We ran DFT (PBEsol) on In2Ga2PSb3 in #156 (cell parameters taken from In2Ga2AsSb3) and found that its VRH shear modulus G is 23.16 GPa, its aggregate Young's modulus Y (VRH) is 59.01 GPa, its stiffness matrix element C11 is 72.63 GPa, its stiffness matrix element C12 is 30.45 GPa, its stiffness matrix element C13 is 22.24 GPa and its stiffness matrix element C33 is 97.40 GPa.
When CaAgAs in P-62m is calculated with r2SCAN meta-GGA, the VRH shear modulus G is 40.49 GPa, the aggregate Young's modulus Y (VRH) is 101.0 GPa, the structural energy difference relative to the P63mc form is -38.39 meV per atom, the ν (Hill average) is 0.248, the polycrystalline longitudinal elastic wave velocity v_l is 4.580 km s⁻¹ and the v_t (polycrystal) is 2.652 km s⁻¹.
We ran MACE-MPA-0 (machine-learned potential) on Hf2TaVCr8 in #115 and found that its VRH shear modulus G is 61.26 GPa, its aggregate Young's modulus Y (VRH) is 164.9 GPa, its stiffness matrix element C11 is 266.2 GPa, its stiffness matrix element C12 is 121.8 GPa, its stiffness matrix element C13 is 145.3 GPa and its stiffness matrix element C33 is 244.1 GPa.
When KLuTe2 in #166 is calculated with MACE-MPA-0 (machine-learned potential), the VRH shear modulus G is 16.44 GPa, the aggregate Young's modulus Y (VRH) is 41.23 GPa, the stiffness matrix element C11 is 53.97 GPa, the stiffness matrix element C12 is 14.85 GPa, the stiffness matrix element C13 is 17.09 GPa and the stiffness matrix element C33 is 45.93 GPa.
When BiTaO4 in I41/amd is calculated with PET-MAD-S 1.6 (machine-learned potential), the VRH shear modulus G is 37.04 GPa, the aggregate Young's modulus Y (VRH) is 100.5 GPa, the stiffness matrix element C11 is 211.8 GPa, the stiffness matrix element C12 is 51.09 GPa, the stiffness matrix element C13 is 74.48 GPa and the stiffness matrix element C33 is 230.5 GPa.
When NaLi2AcP2 in P-3m1 is calculated with PET-OMat-S (machine-learned potential), the VRH shear modulus G is 39.84 GPa, the aggregate Young's modulus Y (VRH) is 93.69 GPa, the stiffness matrix element C11 is 105.9 GPa, the stiffness matrix element C12 is 23.75 GPa, the stiffness matrix element C13 is 23.02 GPa and the stiffness matrix element C33 is 84.62 GPa.
We ran r²SCAN+rVV10 on FeMoO4Cl in #129 and found that its VRH shear modulus G is 16.75 GPa, its aggregate Young's modulus Y (VRH) is 44.40 GPa, its maximum spin magnetic moment on a single atom is 3.946 μ_B and its ν (Hill average) is 0.325.
We ran MACE-MPA-0 (machine-learned potential) on V4N in #221 and found that its VRH shear modulus G is 32.38 GPa, its aggregate Young's modulus Y (VRH) is 92.08 GPa, its stiffness matrix element C11 is 257.3 GPa, its stiffness matrix element C12 is 166.4 GPa, its stiffness matrix element C44 is 25.74 GPa and its ν (Hill average) is 0.422.
We ran PET-OMat-S (machine-learned potential) on Hf5NbCo4 in P4/mmm and found that its VRH shear modulus G is 49.39 GPa, its aggregate Young's modulus Y (VRH) is 133.1 GPa, its stiffness matrix element C11 is 213.5 GPa, its stiffness matrix element C12 is 122.3 GPa, its stiffness matrix element C13 is 115.7 GPa and its stiffness matrix element C33 is 180.9 GPa.
We ran PET-OMat-S (machine-learned potential) on TaRhCo2 in P4/mmm and found that its VRH shear modulus G is 134.3 GPa, its aggregate Young's modulus Y (VRH) is 339.4 GPa, its stiffness matrix element C11 is 366.4 GPa, its stiffness matrix element C12 is 196.5 GPa, its stiffness matrix element C13 is 171.6 GPa and its stiffness matrix element C33 is 344.5 GPa.
When Ba5Se4Te in I4/m is calculated with PET-OMat-S (machine-learned potential), the VRH shear modulus G is 19.51 GPa, the aggregate Young's modulus Y (VRH) is 48.95 GPa, the stiffness matrix element C11 is 68.94 GPa, the stiffness matrix element C12 is 18.88 GPa, the stiffness matrix element C13 is 12.34 GPa and the stiffness matrix element C33 is 74.53 GPa.
When MoOCl4 in #79 is calculated with rev-vdW-DF2, the VRH shear modulus G is 9.88 GPa, the aggregate Young's modulus Y (VRH) is 24.17 GPa, the stiffness matrix element C11 is 18.86 GPa, the stiffness matrix element C12 is 9.98 GPa and the stiffness matrix element C13 is 7.92 GPa.
We ran PET-OMAD-S+D3(BJ) (machine-learned potential) on Li2SnI4 in P-1 (P-1 order) and found that its VRH shear modulus G is 10.78 GPa, its aggregate Young's modulus Y (VRH) is 27.72 GPa, its highest zone-center phonon frequency of the computed cell is 282.1 cm-1, its relative energy E_rel (reference: C2/m ordering) is -8.224 meV per atom, its ν (Hill average) is 0.286 and its polycrystalline longitudinal elastic wave velocity v_l is 2.647 km s⁻¹.
We ran PET-MAD-S 1.6 (machine-learned potential) on Pb2SeS3 in #26 and found that its VRH shear modulus G is 24.29 GPa, its aggregate Young's modulus Y (VRH) is 62.79 GPa, its highest zone-center phonon frequency of the computed cell is 457.2 cm-1, its relative energy E_rel (reference: Fmm2 ordering) is -3.196 meV per atom, its ν (Hill average) is 0.292 and its polycrystalline longitudinal elastic wave velocity v_l is 3.548 km s⁻¹.
When SnSi7 in #115 (cell parameters taken from GeSi7) is calculated with DFT (PBEsol), the VRH shear modulus G is 50.97 GPa, the aggregate Young's modulus Y (VRH) is 132.1 GPa, the stiffness matrix element C11 is 179.3 GPa, the stiffness matrix element C12 is 62.77 GPa, the stiffness matrix element C13 is 82.53 GPa and the stiffness matrix element C33 is 155.6 GPa.
We ran r2SCAN meta-GGA on Mg2CuAlS4 in #121 and found that its VRH shear modulus G is 26.75 GPa, its aggregate Young's modulus Y (VRH) is 71.35 GPa, its stiffness matrix element C11 is 90.92 GPa, its stiffness matrix element C12 is 60.07 GPa and its stiffness matrix element C13 is 60.86 GPa.
We ran PET-MAD-S 1.6 (machine-learned potential) on K2Au2HfTe4 in #21 and found that its VRH shear modulus G is 8.44 GPa, its aggregate Young's modulus Y (VRH) is 22.81 GPa, its ν (Hill average) is 0.352, its polycrystalline longitudinal elastic wave velocity v_l is 2.361 km s⁻¹, its v_t (polycrystal) is 1.129 km s⁻¹ and its Debye temperature from elastic wave velocities is 118.6 K.
We ran PET-MAD-S 1.6 (machine-learned potential) on BaLi4Sb2 in #166 and found that its VRH shear modulus G is 22.89 GPa, its aggregate Young's modulus Y (VRH) is 54.33 GPa, its stiffness matrix element C11 is 68.61 GPa, its stiffness matrix element C12 is 11.17 GPa, its stiffness matrix element C13 is 9.31 GPa and its stiffness matrix element C33 is 63.51 GPa.
When KLaI4 in #123 is calculated with HSE06 hybrid DFT, the VRH shear modulus G is 8.13 GPa, the aggregate Young's modulus Y (VRH) is 21.30 GPa, the stiffness matrix element C11 is 37.55 GPa, the stiffness matrix element C12 is 25.44 GPa, the stiffness matrix element C13 is 6.93 GPa and the stiffness matrix element C33 is 25.76 GPa.
When SrBi2S4 in #166 is calculated with rev-vdW-DF2, the VRH shear modulus G is 23.31 GPa, the aggregate Young's modulus Y (VRH) is 57.89 GPa, the stiffness matrix element C11 is 88.24 GPa, the stiffness matrix element C12 is 25.13 GPa and the stiffness matrix element C13 is 22.45 GPa.
We ran PET-OMat-S (machine-learned potential) on LiRhSe2 in P-3m1 (at 4 GPa) and found that its VRH shear modulus G is 39.03 GPa, its aggregate Young's modulus Y (VRH) is 101.0 GPa, its stiffness matrix element C11 is 168.7 GPa, its stiffness matrix element C12 is 74.22 GPa, its stiffness matrix element C13 is 56.79 GPa and its stiffness matrix element C33 is 82.19 GPa.
We ran SevenNet-0 (machine-learned potential) on Zn7S3Te4 in #160 and found that its VRH shear modulus G is 14.59 GPa, its aggregate Young's modulus Y (VRH) is 39.88 GPa, its stiffness matrix element C11 is 71.04 GPa, its stiffness matrix element C12 is 39.65 GPa, its stiffness matrix element C13 is 34.56 GPa and its stiffness matrix element C33 is 91.19 GPa.
When NaLi3Ta4O12 in #204 is calculated with DFT (PBEsol), the VRH shear modulus G is 111.4 GPa, the aggregate Young's modulus Y (VRH) is 265.4 GPa, the stiffness matrix element C11 is 358.9 GPa, the stiffness matrix element C12 is 35.81 GPa and the stiffness matrix element C44 is 86.48 GPa.
When Ti2PtSiGe in #87 is calculated with PET-OMat-S (machine-learned potential), the VRH shear modulus G is 82.40 GPa, the aggregate Young's modulus Y (VRH) is 209.5 GPa, the highest zone-center phonon frequency of the computed cell is 401.4 cm-1, the relative energy E_rel (reference: Pmc21 ordering) is 8.361 meV per atom, the ν (Hill average) is 0.272 and the polycrystalline longitudinal elastic wave velocity v_l is 5.588 km s⁻¹.
We ran MACE-MPA-0 (machine-learned potential) on Zr2ScNi3 in Immm and found that its VRH shear modulus G is 30.74 GPa, its aggregate Young's modulus Y (VRH) is 84.19 GPa, its ν (Hill average) is 0.369, its polycrystalline longitudinal elastic wave velocity v_l is 4.686 km s⁻¹, its v_t (polycrystal) is 2.132 km s⁻¹ and its Debye temperature from elastic wave velocities is 281.0 K.
We ran r2SCAN meta-GGA on InAl2As3 in Imm2 and found that its VRH shear modulus G is 39.21 GPa, its aggregate Young's modulus Y (VRH) is 99.11 GPa, its ν (Hill average) is 0.264, its empirically predicted hardness H_V is 5.921 GPa and its polycrystalline longitudinal elastic wave velocity v_l is 5.248 km s⁻¹.
We ran SevenNet-0 (machine-learned potential) on CaPdSi2Ge in #107 and found that its VRH shear modulus G is 7.91 GPa, its aggregate Young's modulus Y (VRH) is 22.91 GPa, its stiffness matrix element C11 is 83.45 GPa, its stiffness matrix element C12 is 58.51 GPa, its stiffness matrix element C13 is 74.15 GPa and its stiffness matrix element C33 is 121.1 GPa.
When LiNbRhAl in #216 is calculated with MACE-MPA-0 (machine-learned potential), the VRH shear modulus G is 93.78 GPa, the aggregate Young's modulus Y (VRH) is 236.4 GPa, the stiffness matrix element C11 is 246.3 GPa, the stiffness matrix element C12 is 123.4 GPa, the stiffness matrix element C44 is 124.5 GPa and the ν (Hill average) is 0.260.
We ran MACE-MPA-0 (machine-learned potential) on In2GaBAs4 in #121 and found that its VRH shear modulus G is 26.85 GPa, its aggregate Young's modulus Y (VRH) is 70.47 GPa, its stiffness matrix element C11 is 86.02 GPa, its stiffness matrix element C12 is 45.74 GPa, its stiffness matrix element C13 is 52.26 GPa and its stiffness matrix element C33 is 92.27 GPa.
When MgBe3S3Se in #25 (cell parameters taken from CdBe3S3Se) is calculated with PET-OMat-S (machine-learned potential), the VRH shear modulus G is 43.18 GPa, the aggregate Young's modulus Y (VRH) is 106.5 GPa, the ν (Hill average) is 0.233, the polycrystalline longitudinal elastic wave velocity v_l is 6.831 km s⁻¹, the v_t (polycrystal) is 4.030 km s⁻¹ and the Debye temperature from elastic wave velocities is 510.3 K.
When wurtzite ZnPo is calculated with PET-MAD-S 1.6 (machine-learned potential), the VRH shear modulus G is 18.51 GPa, the aggregate Young's modulus Y (VRH) is 48.44 GPa, the E − E_ZB is 6.30 meV per atom, the ν (Hill average) is 0.308, the polycrystalline longitudinal elastic wave velocity v_l is 3.048 km s⁻¹ and the v_t (polycrystal) is 1.604 km s⁻¹.
When TiTaNi2Al4 in #25 is calculated with PET-OMat-S (machine-learned potential), the VRH shear modulus G is 26.98 GPa, the aggregate Young's modulus Y (VRH) is 75.93 GPa, the ν (Hill average) is 0.407, the polycrystalline longitudinal elastic wave velocity v_l is 5.152 km s⁻¹, the v_t (polycrystal) is 2.041 km s⁻¹ and the Debye temperature from elastic wave velocities is 282.0 K.